{"compound": "Sc2TaNbO8", "space_group": "P2", "method": "GGA-PBEsol", "cell volume per atom [Å3/atom]": 12}
{"compound": "ScVB2", "space_group": "P21/m", "system": "(010) surface, 7.6 Å film", "method": "GGA-PBEsol", "surface formation energy [J/m2]": 2.9}